crystal & space group & case & method & remark & surface energy [J/m2] \\
\hline
trigonal Zr$_{2}$HfS$_{6}$ & #164 & (11$\bar{2}$0) facet, 7.0 Å thin film & GGA-PBE & doubtful: it includes the strain energy of another functional's geometry & 0.07 \\
rhombohedral AlInPSb & #160 & (11$\bar{2}$0) facet, 8.4 Å thin film & SevenNet-l3i5 (machine-learned potential) & - & 0.31 \\
hcp lutetium & - & (11$\bar{2}$0) facet, 8.8 Å thin film & GGA-PBE & - & 1.13 \\
tetragonal Ni$_{2}$Pt & #139 & (100) facet, 4.0 Å thin film & MEAM (force field) & doubtful: the cell's symmetry or starting geometry may have kept it from a lower structure & 1.77 \\
GaBSb2 & P3m1 & (11-20) surface, 6.0 Å film & MACE-MPA-0 (machine-learned potential) & - & 0.21 \\
orthorhombic yttrium chromite & - & (001) facet, 7.8 Å thin film & GGA-PBEsol & not the ground state & 1.67 \\
orthorhombic zirconium diarsenide & #62 & (010) facet, 5.5 Å thin film & PET-MAD-S 1.6 (machine-learned potential) & - & 1.31 \\
In2PAs & P3m1 & (11-20) surface, 6.3 Å film & MACE-MPA-0 (machine-learned potential) & - & 0.47 \\